Calculations on MnCo2 [Fd-3m] with r2SCAN yield a bulk modulus of 165 GPa.
With PET-OMat-S (machine-learned potential), we obtain for intermetallic W$_2$RuCo [P4/mmm, No. 123] a bulk modulus of 279 GPa.
With r2SCAN, we obtain for intermetallic Nb$_2$TaAu$_2$ [I4/mmm, No. 139] (keeping the Nb$_2$VAu$_2$ lattice) a bulk modulus of 241 GPa.
With PET-OMat-S (machine-learned potential), we obtain for CaNiCoC2 [I-4m2] a bulk modulus of 117 GPa.